First-principles data

## otherwise H-covered Si(110), band of the bend of SiH bonded to three Si (8 modes per cell) at the reacting site after the step SiCl4(g) → SiCl3* + Cl* (at two bonded surface atoms (bare Si and bare Si)), 1.3 nm² cell
rev-vdW-DF2 results
remark: the product may have lower forms
harmonic wavenumber (intensity-weighted mean): 609 cm-1

## CN adlayer on the Al/Cu-terminated (001) surface of η2-CuAl (axis setting b < c < a), 1.23 nm² cell
rev-vdW-DF2 results
remark: not checked against measurements; lies above a mixture of thinner and denser layers in rev-vdW-DF2
mean formation energy per adsorbate (4.9 per nm², against CH4(g), NH3(g) and H2(g)): 2.17 eV

## tetragonal GeO2, Hg(Ge) defect, in its lowest form at each charge
HSE06 results
remark: the supercell may bias an open shell's anisotropy; not checked against measurements
change in formation energy at a hydrostatic volume change of -1.5% (charge -1, Fermi level at the valence band top): 385 meV
change in formation energy at a hydrostatic volume change of +1.5% (charge -1, Fermi level at the valence band top): -370 meV
change in formation energy at +2% biaxial strain in the (001) plane (charge -1, Fermi level at the valence band top): -593 meV
change in formation energy at -1% strain under uniaxial stress along [100] (charge -1, Fermi level at the valence band top): 92 meV
change in formation energy at +1% strain under uniaxial stress along [100] (charge -1, Fermi level at the valence band top): -89 meV

## pristine Mo(110), O atom (bonded to S, and to 2 Mo of the surface; one of 2 alike) of intact adsorbed SO2, coverage 0.89 per nm²
r2SCAN+rVV10 results
remark: at best metastable, as a reacted form is lower
bond length O-S: 1.66 Å
shortest bond length O-Mo (to the surface): 2.11 Å
longest bond length O-Mo (to the surface): 2.28 Å
height above the adsorbate-free surface's top heavy atom: 1.8 Å

## hydroxylated α-cristobalite SiO2(101) with 4.9 single silanols per nm², reaction O-H* + Co(iPr-amd)2 → O-Co(iPr-amd)* + HiPr-amd (first ligand exchange; iPr-amd = N,N'-diisopropylacetamidinato), 1.63 nm² cell
RPBE//r2SCAN+rVV10 results
remark: not checked against measurements; its electronic state is in doubt
adsorption energy before reaction (negative if bound): 0.61 eV

## the reaction Si2Cl6* → SiCl2SiCl3* + Cl* on Si-terminated NbSi2(10-12) precovered with 5.2 I per nm², 1.53 nm² cell
harmonic transition-state theory on optB88-vdW//rev-vdW-DF2 results
remark: the same calculation in rev-vdW-DF2 missed its lab check on clean surfaces' barriers; DFT didn't follow the whole path; may be too fast, as any rise to the separated fragments isn't counted
log10 of the forward rate constant in s⁻¹ (200 °C): -0.9
log10 of the forward rate constant in s⁻¹ (300 °C): 1.3
log10 of the forward rate constant in s⁻¹ (400 °C): 2.8
log10 of the reaction probability per collision from the gas (300 °C, if the layer doesn't block it): -9.2

## RuO2 (space group P4_2/mnm), argon diffusing interstitially, in the slowest direction, within the (001) plane
r2SCAN+rVV10 + harmonic transition-state theory on rescaled r2SCAN geometries and vibrations results
remark: not checked against measurements; run without spin, though r2SCAN would give the crystal moments; the small cell strains the interstitial, raising its energy; most of the impurity would be trapped at vacancies, so a measured diffusivity would be lower; reaching this path from the most stable site may cost more
log10 of the diffusivity in m²/s (100 °C): -24.6
log10 of the diffusivity in m²/s (400 °C): -16.8
log10 of the diffusivity in m²/s (800 °C): -13.2
activation energy of diffusion (Arrhenius slope at 400 °C): 1.30 eV
log10 of the diffusion prefactor D0 in m²/s (400 °C): -7.1

## GaAs(110) (clean surface), surface Ga atom (bonded to 3 As, and to O of the adsorbate; 0.4 Å below the adsorbate-free surface's top heavy atom; one of 2 alike) beside intact adsorbed O3, coverage 0.74 per nm²
r2SCAN on r2SCAN+rVV10 geometries results
remark: at best metastable, as a reacted form is lower; a bond of the surface opens
Bader charge of Ga (ground state): 0.87 e
Bader charge of Ga (with the core hole, counting its charge): 0.82 e
range of the initial-state Ga 2p3/2 shifts over the like atoms (highest less lowest): 0.12 eV

## 180° domain wall on (100) in ferroelectric orthorhombic Pca2_1 ZrO2 with Al substituted for Zr at the wall, with the tetragonal pattern kept and the polar layers in register, charge -1, defect at (0, 0, 0) of the non-polar parent's cell, one defect per 51 Å² of wall, wall moving with oxygen staying in its cation tetrahedron
r2SCAN+rVV10 results
remark: not checked against measurements; the fixed cell favours places midway through a step; depends on the cell's width; uncorrected for its images' field, which can attract the wall
highest overall climb for the wall to pass the defect (easier direction): 0.333 eV
highest overall climb for the wall to pass the defect (harder direction): 0.344 eV

## monoclinic ZrO2, C(O)–Ti(Zr) complex, charge +1, spin 1/2, on the O site with 3 Zr at a mean 2.09 Å, about C1 symmetry, nucleus: Ti with 1 C at 1.97 Å and 6 O at 1.98 to 2.28 Å, part of the defect, 1.97 Å from the atom with the most spin
DD-PBE0 on HSE06 geometries results
remark: not checked against measurements; this charge is never the stable one; the sign means little, as η is near 1
quadrupole coupling eQVzz/h of ⁴⁷Ti: 31.7 MHz

## a single Na adatom on Hf(0001)
transition-state theory on PBEsol results
remark: the same calculation in r2SCAN+rVV10 missed its lab check on barriers; only a scale, as the barrier is under 3 kT
rate per path of hopping in the easiest direction (25 °C): 6.4e+11 s⁻¹
rate per path of hopping in the easiest direction (100 °C): 7e+11 s⁻¹
rate per path of hopping in the easiest direction (250 °C): 7.8e+11 s⁻¹
rate per path of hopping in the easiest direction (400 °C): 8.3e+11 s⁻¹

## reaction Cu(iPr-amd)* → Cu* + iPr-amd* on Al-terminated θ-CuAl2(001) precovered with 16.4 H per nm², 1.83 nm² cell, iPr-amd: N,N'-diisopropylacetamidinate
RPBE//rev-vdW-DF2 results
remark: the surface itself rearranges; the layer rearranges into a higher form than its reference, and a lower one may exist; may include a further rebuilding of the surface; the barrier may be far too high, as the top wasn't joined to the reactant; any barrier to entering the layer is left out; no saddle, as the path falls straight to the products
energy of the proposed path's top relative to the gas-phase reactant: -0.40 eV

## P-segregated Ru(0001)/TaN(0001) coincidence interface, with TaN in the WC prototype and N-terminated, one solute atom per 1.01 nm², matched at 16:13 surface cells, rotated by 13.9°, TaN strained by 2.2% and 2.2%
PBEsol results
remark: the same calculation in r2SCAN missed its lab check; an idealized interface, with no sites tried inside the TaN; the fracture surfaces are metastable
Rice-Wang change in the work of separation per solute atom (negative if embrittling) (solute on the TaN fracture surface): -0.69 eV

## In-Zn-O in the amorphous phase (In:Zn at. ratio 5:1), O atom (bonded to 3 In and 1 Zn; 3.71 Å from the defect) at an O vacancy (charge +2; the missing O was bonded to 1 In and 2 Zn; nearest metals Zn at 2.0 Å, Zn at 2.1 Å, In at 2.3 Å, Zn at 3.2 Å and In at 3.6 Å)
LAK on r2SCAN geometries results
remark: such values missed their lab check; a learned potential made the glass
quadrupole coupling C_Q of ¹⁷O: -2.31 MHz

## otherwise H-terminated InN(000-1), reaction CH3* + H* → CH4(g) (recombinative desorption) at two neighbouring top atoms (N-CH3 and N-H), H on three top atoms in four, 1.30 nm² cell
HSE06-D3(BJ)//r2SCAN+rVV10 results
remark: r2SCAN+rVV10 missed its lab check on barriers; a higher saddle may lie on the way; a spin crossing wasn't calculated; its electronic state is in doubt; the saddle covers only part of the step
activation barrier: 4.05 eV
reverse barrier (from the adsorbed products): 0.37 eV

## Ni(C2H2N3)(C2H3N3)(H2O)4⁺ (aq), octahedral, triplet, ligand bound by 2 ring N, protonated at ring N; ligand, in any protonation state: 1,2,4-triazole
B3LYP-D4/C-PCM with no outer waters results
highest harmonic wavenumber: 3827 cm-1

## a-Zr2Al2O7, reaction Zr-O + HBr → Zr-Br + H-O of one molecule with one Zr-O bond, at one 2.11 Å bond picked as typical, with the attacked Zr bonded to 7 O, and the leaving O to 1 Al and 2 Zr at angles of 107° and 115° to the bond
PBE0-D3(BJ) on r2SCAN+rVV10 geometries results
remark: the same calculation in r2SCAN+rVV10 missed its lab check on reaction energies; a learned potential made the glass; other bonds change too; the search is unsure in glasses with a metal; the molecule falls apart with no barrier; the attacked bond doesn't fully break
reaction energy (from the free gas and the empty glass, negative if favourable): 2.47 eV

## amorphous InGaZnO4 of low density (5.24 g/cm³), O atom (bonded to 2 In, 1 Ga and 1 Zn; 2.78 Å from the defect) at an O vacancy holding one H (charge -1; as H on metal; the missing O was bonded to 1 In, 1 Ga and 1 Zn; nearest metals Ga at 1.5 Å, Zn at 1.7 Å, In at 2.3 Å, Zn at 3.0 Å and Zn at 3.3 Å)
LAK on r2SCAN geometries results
remark: such values missed their lab check; a learned potential made the glass; it may ionize in a larger cell; metals trap two of the electrons, and in HSE06 such forms are almost never as stable as charge +1
quadrupole coupling C_Q of ¹⁷O: 3.38 MHz

## β-Si3N4 (space group P63/m), B on Si's site next to Ge on Si's site, in its lowest form at each charge
HSE06 results
remark: the supercell may bias an open shell's anisotropy; not checked against measurements
transition level above the valence band top at a hydrostatic volume change of -1.5% (0/-1): 0.838 eV
transition level above the valence band top at a hydrostatic volume change of +1.5% (0/-1): 0.854 eV
transition level above the valence band top at -2% biaxial strain in the (001) plane (0/-1): 0.712 eV
transition level above the valence band top at +2% biaxial strain in the (001) plane (0/-1): 1.013 eV
transition level above the valence band top at -1% strain under uniaxial stress along [100] in the most favourable orientation (0/-1): 0.827 eV
transition level above the valence band top at +1% strain under uniaxial stress along [100] in the most favourable orientation (0/-1): 0.873 eV

## amorphous In-Ga-Zn oxide (In:Ga:Zn = 3:2:1), O atom (neighbours Ga at 1.92 Å (which has 4 O), In at 2.27 Å (6 O), Zn at 2.28 Å (5 O), In at 2.33 Å (6 O), In at 2.51 Å (6 O)), defect-free, quenched sample 5, 1 eV broadening, energy scale calibrated to ZnO's measured peak
LAK with a full core hole on r2SCAN geometries results
remark: such values missed their lab check; a learned potential made the glass
onset of the O K-edge absorption (where the cross-section reaches 0.25 Mb): 531.74 eV
centroid of the O K-edge absorption (over 528 to 548 eV): 538.20 eV
peak energy of the O K-edge absorption (1st of 4 peaks): 533.2 eV
peak energy of the O K-edge absorption (2nd of 4 peaks): 535.4 eV
peak energy of the O K-edge absorption (3rd of 4 peaks): 537.7 eV
peak energy of the O K-edge absorption (4th of 4 peaks): 542.0 eV

## gaseous AsH(OMe), name: hydrido(methoxo)arsenic
binary-encounter-Bethe (BEB) theory on G0W0 levels//ωB97X-D3(BJ) results
remark: not checked against measurements
electron energy at the peak of the ionization cross section: 70 eV

## In-Ga-O in the amorphous phase (In:Ga at. ratio 3:1), In atom (with a share of the trapped electrons; neighbours O at 2.06, 2.09, 2.11 and 2.25 Å; nearest metal In at 2.85 Å; 6.52 Å from the defect) at interstitial H (charge -1; as a hydroxyl; nearest metals In at 2.5 Å, In at 2.5 Å, In at 2.6 Å, In at 2.8 Å and In at 3.2 Å)
LAK ΔSCF on r2SCAN geometries results
remark: not checked against measurements; a learned potential made the glass; metals trap two of the electrons, and in HSE06 such forms are almost never as stable as charge +1; includes a lasting rearrangement of the glass; without the cell's charged background, about 0.2 eV higher per unit of positive charge
core-level In 3d binding-energy shift (relative to its element's mean in the defect-free film): -0.47 eV

## SiCl4* → SiCl3* + Cl* on tetragonal MoSi2(112), Si-terminated, 1.8 C6H6 nm⁻² precoverage, 1.65 nm² cell
r2SCAN+rVV10//rev-vdW-DF2 results
remark: the same calculation in rev-vdW-DF2 missed its lab check on clean surfaces' barriers; the clean surface's cell may differ in width
energy of the transition state less that on the clean surface, both relative to the gas: -0.27 eV

## H2O2-induced oxidation in water of the Si–Ge linkage in a Si(GeH3)(OH)2–GeH3 cluster representing SiGe, no further explicit waters, etchant at 1 mol/L, one-step oxidation
ωB97M-V/C-PCM//B3LYP-D4 results
remark: this method missed its lab check; the change with temperature is unreliable; ωB97M-V's barriers for Ge and SiGe are far above those from measured etch rates
log10 of the Eyring rate per bond in s⁻¹ (80 °C, 1 mol/L of etchant): -8.2